Computed values

When gaseous MoI5 (name: molybdenum pentaiodide) is calculated with ωB97X-D3(BJ), the shortest Mo-I distance (center to ligand) is 2.487 Å, the longest Mo-I distance (center to ligand) is 2.591 Å, the smallest I-Mo-I angle is 85 degrees and the largest I-Mo-I angle is 146 degrees.
When P42/nmc tetragonal HfO2, Ba on 9.38% of cation sites, compensating O vacancies on 4.69% of O sites (zero external stress, random alloy modelled by one Hf29Ba3O61 SQS) is calculated with r2SCAN+rVV10 (remark: not checked against measurements; the tetragonal cell is distorted, and is tetragonal only on average), the shortest edge of the pseudocubic cell is 5.137 Å, the middle edge of the pseudocubic cell is 5.150 Å and the longest edge of the pseudocubic cell is 5.177 Å.
We ran harmonic transition-state theory on r2SCAN+rVV10//rev-vdW-DF2 on the reaction CH2C(O)O* → CHC(O)O* + H* on Mo(110) (remark: the same calculation in rev-vdW-DF2 missed its lab check on barriers) and found that its log10 of the forward rate constant in s⁻¹ (200 °C) is 2.8, its log10 of the forward rate constant in s⁻¹ (300 °C) is 4.8, its log10 of the forward rate constant in s⁻¹ (400 °C) is 6.2 and its log10 of the backward rate constant in s⁻¹ (300 °C, per site at unit coverages) is 3.3.
When CsCl-type LiAg is calculated with RPBE, the lattice constant a is 3.240 Å. As measured, it has a = 3.168 Å (CsCl type).
We ran PBE0-D3(BJ) on the gas-phase reaction TeMeI → TeMe + I and found that its Te-I distance to the leaving ligand in the reactant is 2.687 Å, its total Wiberg-Mayer bond order to the leaving ligand is 0.97, its relaxed force constant of the bond that breaks is 170 N/m, its Bader charge on the leaving ligand in the reactant is -0.23 e and its electronic dissociation energy to unrelaxed fragments is 227 kJ/mol.
When the loss of one H atom from adsorbed SiH4 to the Ru(0001) surface, leaving SiH3* and H*, at an oxygen precoverage of 7.9 atoms per nm² (slab area 1.02 × 10⁻¹⁴ cm² per cell) is calculated with RPBE//rev-vdW-DF2 (remark: it may split as it lands), the activation barrier from the adsorbed reactant is 0.00 eV.
When a Cl atom (in Cl2Hf; bonded to Hf, and to Zr of the surface) of the adsorbed product of the step HfCl3* → HfCl2* + Cl* (earlier: HfCl4 dissociates at its bond to Cl) on bare monoclinic ZrO2(-111) (coverage 0.75 per nm²) is calculated with PBEsol ΔSCF on r2SCAN+rVV10 geometries (remark: its lab check passed, but had no case like this; the product may have lower forms), the core-level Cl 2p3/2 binding energy (from the vacuum level of the adsorbate-free surface, calibrated to one measured line) is 204.01 eV.
We ran HSE on a single oxygen vacancy with an added NH unit near the amorphous Al2O3/amorphous InGaZnO4 heterointerface (distance from interface 1 into the amorphous Al2O3: 2.0 Å) (remark: one site in one model) and found that its net spin moment (charge state +2) is 0.00 μB.